First-principles data

| Formula | Space group | System | Theory | Remark | Result |
|---|---|---|---|---|---|
| the transition state of the gas-phase protolysis Ru(acac)3 + HCl → Ru(acac)2Cl + Hacac | - | doublet path; Hacac: acetylacetone (enol), acac: acetylacetonate | ωB97X-D3(BJ) | - | H-O distance (forming bond) 1.04 Å; H-O Mayer bond order (forming bond) 0.70 |
| bixbyite indium oxide | Ia$\bar{3}$ | vacancy-Mo pair ($\mathrm{V_{In}}$–$\mathrm{Mo_{In}}$), on the In site with 6 O neighbours at a mean 2.18 Å and the In site with 6 O neighbours at a mean 2.19 Å, net spin 1 μB at charge +1 and 0 μB at charge 0 | DD-r2SCAN | one charge is never the lowest (negative U); such barriers missed their lab check, and real ones can be far lower | classical capture barrier from the configuration-coordinate curves (electron capture at charge +1) 0.09 eV; Marcus capture barrier (electron capture at charge +1) 0.11 eV |
| Ge(111), with one H on each top Ge atom | - | etch step (*Ge)SiH2(OH) + H2O(g) → *GeH + SiH2(OH)2(g) (H2O breaking the last Si-Ge back bond), 1.25 nm² cell | r2SCAN+rVV10 | this method missed its lab check on barriers | activation barrier (from the adsorbed state) 1.16 eV; transition-state energy (relative to the separated reactants) 0.76 eV; reverse barrier (from the adsorbed products) 1.67 eV |
| RhSi | Pnma | interstitial P, most stable site, P taken from P2 gas | PBEsol on rescaled r2SCAN geometries | not checked against measurements; the lowest interstitial has a host atom off its site, which may take a high barrier to reach; in the undisturbed crystal it would dissolve less, bind to vacancies more strongly and perhaps move faster | solution energy (without zero-point energy) 1.54 eV; solution energy (with zero-point energy from r2SCAN) 1.57 eV |
| wurtzite AlN(0001) sandwiched between short-circuited Ru(0001) electrodes | - | 16 cation planes thick, hcp Ru strained to fit the film, abrupt single-domain model, planes counted from the interface that the polarization points away from | r2SCAN+rVV10 | not checked against measurements | out-of-plane polar cation-anion offset in cation plane 7 0.59 Å; out-of-plane polar cation-anion offset in cation plane 8 0.59 Å; out-of-plane polar cation-anion offset in cation plane 9 0.59 Å; out-of-plane polar cation-anion offset in cation plane 10 0.59 Å; out-of-plane polar cation-anion offset in cation plane 11 0.59 Å; out-of-plane polar cation-anion offset in cation plane 12 0.59 Å |
| surface step CH$_{2}$CHCH$_{2}$* + O* → CH$_{2}$CHCH* + OH* on the (100) face of rhodium | - | - | RPBE//rev-vdW-DF2 | - | activation barrier from the separately adsorbed reactants 1.13 eV |
| hydroxylated monoclinic HfO2(-111), with 2.3 terminal OH, 2.3 bridging OH and 2.3 H2O per nm² | - | reaction O-H* + GaMe3 → O-GaMe2* + CH4 (first ligand exchange), 1.31 nm² cell | transition-state theory on HSE06-D3(BJ)//r2SCAN+rVV10 | r2SCAN+rVV10 missed its lab check on barriers; other bonds change too | log10 of the rate constant of crossing the barrier in s⁻¹ (from the adsorbed state, 100 °C) 4.7; log10 of the rate constant of crossing the barrier in s⁻¹ (from the adsorbed state, 200 °C) 6.6; log10 of the rate constant of crossing the barrier in s⁻¹ (from the adsorbed state, 300 °C) 7.8; log10 of the rate constant of crossing the barrier in s⁻¹ (from the adsorbed state, 400 °C) 8.6 |
| SiO2 on GaN(1-100) | - | Si atom (bonded to 3 O at 1.61 to 1.66 Å and 1 Ga at 2.52 Å; 2.1 Å from the defect's centre; 1.1 Å into the amorphous SiO2 from the interface) at an N vacancy (charge -1; 0.6 Å into the GaN from the interface) in a stack | r2SCAN ΔSCF on HSE06 geometries | atoms' shifts narrowly missed their lab check; one small model of the interface; the frozen core made Si's shifts 12% too large in test molecules | core-level Si 2p binding-energy shift (relative to the mean line inside the amorphous SiO2 without the defect) -2.46 eV |